Calculated properties

A surface Si atom (bonded to 3 Si, and to N of the adsorbate; 0.3 Å below the adsorbate-free surface's top heavy atom) beside reacted SiH(NMe2)3 (split into C4H13N2Si (on Si) and C2H6N (on Si)) on bare Si(100) p(2×2) surface with tilted dimers (coverage = 0.85/nm2) was studied in HSE06 ΔSCF on r2SCAN+rVV10 geometries (remark: its lab check passed, but had no case like this; other products may be lower), where its Si 2p3/2 XPS binding energy referred to the vacuum level of the surface before adsorption and calibrated to a single measured peak equals 104.84 eV and its ΔEB(Si 2p3/2) relative to the substrate line equals 0.55 eV.
A Si atom (in Cl2HSi; bonded to H and 2 Cl, and to O of the surface) of the adsorbed product of the step O-H* + SiHCl3 → O-SiHCl2* + HCl on α-cristobalite SiO2(101) with 4.9 single silanols per nm² (coverage 0.61 per nm²) was studied in r2SCAN ΔSCF on r2SCAN+rVV10 geometries (remark: its lab check passed, but had no case like this; the product may have lower forms), where its Si 2p3/2 XPS binding energy referred to the vacuum level of the surface before adsorption and calibrated to a single measured peak equals 109.32 eV, its ΔEB(Si 2p3/2) relative to the substrate line equals 0.67 eV, its initial-state component of the Si 2p3/2 binding energy shift with respect to the substrate line equals 0.86 eV and its final-state (screening) contribution to the Si 2p3/2 binding energy shift from the substrate line equals -0.19 eV.
A surface Si atom (bonded to 2 Si and 3 Ti, and to C of the adsorbate; 0.3 Å above the adsorbate-free surface's top heavy atom) beside reacted GaEt3 (split into C4H10Ga (on Si and Ti) and C2H5 (on Si and Ti)) on bare C54-TiSi2(001) (coverage 0.64 per nm²) was studied in r2SCAN ΔSCF on r2SCAN+rVV10 geometries (remark: its lab check passed, but had no case like this; the thin slab distorts; the surface is metastable, as it has a lower form; other products may be lower), where its Si 2p3/2 binding energy (referenced to the Fermi level, calibrated to one measured line) equals 99.30 eV, its ΔEB(Si 2p3/2) relative to the substrate line equals 0.33 eV, its initial-state component of the Si 2p3/2 binding energy shift with respect to the substrate line equals 0.27 eV and its final-state (screening) contribution to the Si 2p3/2 binding energy shift from the substrate line equals 0.06 eV.
A Si atom (bonded to 2 H, and to 2 Ni of the surface) of intact adsorbed SiH4 on bare NiAl(110) (coverage 1.08 per nm²) was studied in r2SCAN ΔSCF on r2SCAN+rVV10 geometries (remark: its lab check passed, but had no case like this; partly dissociated, with a bond stretched by over 18%), where its Si 2p3/2 binding energy (referenced to the Fermi level, calibrated to one measured line) equals 100.16 eV.